Computed values

| Compound | Symmetry | System | Theory | Result | expt. |
|---|---|---|---|---|---|
| Ni4PdLa | No. 65 | - | r2SCAN meta-GGA | lowest optical phonon frequency at Γ (imaginary shown as negative) 80.77 cm^-1 | - |
| β-divanadium nitride | - | - | r2SCAN meta-GGA | lattice parameter a 4.875 Å; unit-cell edge length c 4.517 Å; mass per unit volume 6.209 g cm⁻³; nearest-neighbor distance averaged over all atoms 1.982 Å | a = 4.91, c = 4.55 Å (β, hexagonal, beta phase, range VN0.37 to VN0.493), density = 5.99 g/cm³ |
| Ru2BaSb2 | No. 139 | - | PET-OMat-S (machine-learned potential) | V/N 25.2 Å³/atom | - |
| TiO2 | C2/m | on the lattice of ZrO2 | DFT (PBEsol) | lowest optical phonon frequency at Γ (imaginary shown as negative) -297.8 cm^-1; average high-frequency dielectric constant 6.219; static refractive index n(0) averaged over directions 2.494 | unstrained TiO2 (anatase, I41/amd): refractive index = 2.52 (powder, pigment); unstrained TiO2 (rutile, P42/mnm): electronic permittivity = 7 (single crystal, direction not clearly stated) |
| Ag3Cd | No. 187 | - | r2SCAN meta-GGA | V/N 18.1 Å³/atom | - |
| ReHfSi | No. 189 | at the lattice parameters of TaReSi | r2SCAN meta-GGA | ρ(300 K) 37.1 μΩ·cm | - |
| N2H8AtCl | No. 216 | 3 GPa | DFT (PBEsol) | calculated Eg^dir 3.947 eV | - |
| GaAgZr2 | No. 123 | - | PET-MAD-S 1.6 (machine-learned potential) | bulk elastic modulus 100 GPa | - |